{"formula": "Zr₀.₈₅₇W₀.₁₄₃S₂", "sg": "P3̄m1, #164", "case": "random-alloy phase", "xc": "r²SCAN+rVV10", "volume [Å^3/atom]": 22.2}
{"formula": "Ga₀.₉₂₃B₀.₀₇₇P", "sg": "F4̄3m, #216", "case": "random-alloy phase", "xc": "r2SCAN", "volume [Å^3/atom]": 19.5}
{"formula": "orthorhombic Ge₂O₃(SO₄)", "sg": "Pmn2₁, #31", "xc": "r²SCAN+rVV10", "volume [Å^3/atom]": 14.0}
{"formula": "Nb₀.₅Mo₀.₅", "sg": "Im3̄m, #229", "case": "random-alloy phase", "xc": "r2SCAN", "volume [Å^3/atom]": 16.7}
{"formula": "La₀.₃₇₅Y₀.₆₂₅VO₃", "sg": "P2₁/c, #14", "case": "random-alloy phase", "xc": "r²SCAN+U", "volume [Å^3/atom]": 11.7}
{"formula": "hexagonal Co₂Ta₉S₆", "sg": "P6̄2m, #189", "xc": "r2SCAN", "volume [Å^3/atom]": 17.8}
{"formula": "Sb₀.₅Bi₁.₅Se₃", "sg": "Pnma, #62", "case": "random-alloy phase", "xc": "r²SCAN+rVV10", "volume [Å^3/atom]": 28.3}
{"formula": "Gd₁.₁₆₇Y₁.₈₃₃GaO₆", "sg": "Cmc2₁, #36", "case": "random-alloy phase", "xc": "r2SCAN", "volume [Å^3/atom]": 13.5}